Simulation summary

Within HSE06+D3, C13H10N4O5 (C2) (-1.5% biaxial strain in the (010) plane) is found to have a longest center-to-vertex distance in the C coordination polyhedron of 1.453 Å and an out-of-plane strain normal to (010) of 1.171 %.
Within r2SCAN meta-GGA, Hf3NbCN2 (Imm2) (-1% uniaxial strain along [001]) is found to have a longest center-to-vertex distance in the C coordination polyhedron of 2.283 Å and an avg. transverse strain εT of 0.231 %.
Within r2SCAN meta-GGA, HfZr5C3N3 (Cm) (-3.6% biaxial strain in the (001) plane) is found to have a longest center-to-vertex distance in the C coordination polyhedron of 2.388 Å and an out-of-plane strain normal to (001) of 2.595 %.
CN2OSe2 (P212121) (at 1 GPa) was studied in r2SCAN+D3(BJ), where its longest center-to-vertex distance in the C coordination polyhedron equals 1.165 Å and its dilatation ΔV/V equals -5.742 %.
C2As2F12N2Te4 (P21/c) (at 2 GPa) was studied in r2SCAN+D3(BJ), where its longest center-to-vertex distance in the C coordination polyhedron equals 1.155 Å and its dilatation ΔV/V equals -9.102 %.
C28H30O2S2 (P-1) (at 1 GPa) was studied in r2SCAN+D3(BJ), where its longest center-to-vertex distance in the C coordination polyhedron equals 1.502 Å and its dilatation ΔV/V equals -6.702 %.
Hf5ZrC2P2 (Amm2) was studied in r2SCAN meta-GGA, where its longest center-to-vertex distance in the C coordination polyhedron equals 2.298 Å.
C4H20Cl6Ir2O6 (P-1) was studied in HSE06+D3, where its longest center-to-vertex distance in the C coordination polyhedron equals 1.091 Å.